We ran r²SCAN on tetragonal GaV8 (I4/mmm, no. 139) and found that its compression modulus is 153 GPa. We ran r2SCAN+U on monoclinic VSn2Ba3O9 (C2/m, no. 12) and found that its compression modulus is 160 GPa. We ran r2SCAN+rVV10 on tetragonal SnYOS2 (P4/nmm, no. 129) and found that its compression modulus is 64 GPa. We ran r²SCAN on Al4As2O9 (Pbam) and found that its compression modulus is 123 GPa. When cubic Ir2CuTe4 (Fd-3m, no. 227) is calculated with r²SCAN, the compression modulus is 87 GPa. We ran r²SCAN on cubic BiPtAs (P2_13, no. 198) and found that its compression modulus is 116 GPa. When tetragonal Cu6PdRh (P4/mmm, no. 123) is calculated with r²SCAN, the compression modulus is 177 GPa. When tetragonal Al2InY5 (I4/mcm, no. 140) is calculated with r²SCAN, the compression modulus is 56 GPa. We ran r²SCAN on MgZn2-type Tc2Th and found that its compression modulus is 171 GPa. We ran r2SCAN+rVV10 on tetragonal AgPtBa2N (P4/mmm, no. 123) and found that its compression modulus is 64 GPa. When tetragonal Be2CaGe2 (P4/nmm, no. 129) is calculated with r²SCAN, the compression modulus is 80 GPa. We ran r²SCAN on hexagonal ordered Hf0.25Ti0.75 (P6_3/mmc, no. 194) and found that its compression modulus is 114 GPa. We ran r2SCAN+rVV10 on tetragonal Hf2SiAsTe2 (P-4m2, no. 115) and found that its compression modulus is 51 GPa. We ran r²SCAN on rhombohedral Pt3Ge4 (R-3m, no. 166) and found that its compression modulus is 146 GPa. We ran r²SCAN on tetragonal ZnPd7Ba2P3 (I-4m2, no. 119) and found that its compression modulus is 100 GPa. When orthorhombic TiSmO3 is calculated with r2SCAN+U, the compression modulus is 188 GPa.